Simulation summary

r2SCAN meta-GGA gives Li₃CrNp₂Se₆ (space group C2/m, no. 12) a shortest Cr–Se bond length of 2.62 angstrom, a shortest Li–Se bond length of 2.65 angstrom and a shortest Np–Se bond length of 2.90 angstrom.

r²SCAN+rVV10 predicts that K2Pb2TeSe2 (space group C2/m) has a shortest Pb–Se bond length of 2.78 angstrom, a shortest Pb–Te bond length of 3.14 angstrom and a shortest K–Te bond length of 3.41 angstrom.

r2SCAN meta-GGA predicts that Eu(CH₃ON)₂(HCO₂)₃ (space group C2, no. 5) has a shortest N–H bond length of 1.01 angstrom, a shortest H–C bond length of 1.09 angstrom, a shortest C–O bond length of 1.24 angstrom and a shortest Eu–O bond length of 2.37 angstrom.

r²SCAN+rVV10 gives C₃H₅ClN₂O (space group P2₁/c, no. 14) a shortest H–O bond length of 1.02 angstrom, a shortest H–N bond length of 1.03 angstrom, a shortest C–H bond length of 1.07 angstrom, a shortest C–N bond length of 1.33 angstrom and a shortest H–Cl bond length of 1.89 angstrom.

r2SCAN meta-GGA gives Mg₃CuAu₁₂ (space group P4/mmm, no. 123) a NN Au–Au separation of 2.83 angstrom, a shortest Cu–Au bond length of 2.83 angstrom and a shortest Mg–Au bond length of 2.88 angstrom.

r2SCAN meta-GGA gives ZrZnAl₂ (space group P4/mmm, no. 123) a shortest Zn–Al bond length of 2.86 angstrom and a shortest Zr–Al bond length of 2.86 angstrom.

r2SCAN meta-GGA gives Ba₂Ga₃Si (space group P6̄m2, no. 187) a NN Ga–Ga separation of 2.50 angstrom, a shortest Ga–Si bond length of 2.50 angstrom and a shortest Ba–Ga bond length of 3.58 angstrom.

r2SCAN meta-GGA predicts that Sr₂PtCuP₂ (space group P6̄m2, no. 187) has a shortest Cu–P bond length of 2.36 angstrom, a shortest Pt–P bond length of 2.36 angstrom and a shortest Sr–P bond length of 3.22 angstrom.

r2SCAN meta-GGA predicts that Re₂Co₂₁B₆ (space group Fm3̄m, no. 225) has a shortest Co–B bond length of 2.06 angstrom, a NN Co–Co separation of 2.32 angstrom and a shortest Re–Co bond length of 2.36 angstrom.

r²SCAN+U predicts that Li5NiSi2O8 (space group C2) has a shortest Si–O bond length of 1.60 angstrom, a shortest Ni–O bond length of 1.83 angstrom and a shortest Li–O bond length of 1.86 angstrom.

r2SCAN meta-GGA gives ordered Y₃Mg₀.₅Zn₀.₅ (space group I4/mmm, no. 139) a shortest Y–Mg bond length of 3.21 angstrom, a shortest Y–Zn bond length of 3.21 angstrom and a NN Y–Y separation of 3.56 angstrom.

r²SCAN+U+rVV10 predicts that Tl2NiCl5 (space group P4/mmm) has a shortest Ni–Cl bond length of 2.25 angstrom and a shortest Tl–Cl bond length of 3.32 angstrom.

r2SCAN meta-GGA predicts that LaAc2NpO8 (space group P2/m) has a shortest Np–O bond length of 1.99 angstrom, a shortest La–O bond length of 2.39 angstrom and a shortest Ac–O bond length of 2.44 angstrom.

r2SCAN meta-GGA predicts that K2NbOF5 (space group I4) has a shortest Nb–O bond length of 1.76 angstrom, a shortest Nb–F bond length of 1.95 angstrom and a shortest K–F bond length of 2.69 angstrom.

r2SCAN meta-GGA predicts that Ta₁₄NbIr (space group Cmmm, no. 65) has a shortest Ta–Ir bond length of 2.79 angstrom, a shortest Ta–Nb bond length of 2.80 angstrom and a NN Ta–Ta separation of 2.83 angstrom.

r2SCAN meta-GGA gives SrRhAl₄ (space group Pmma, no. 51) a shortest Rh–Al bond length of 2.36 angstrom and a shortest Sr–Rh bond length of 3.13 angstrom.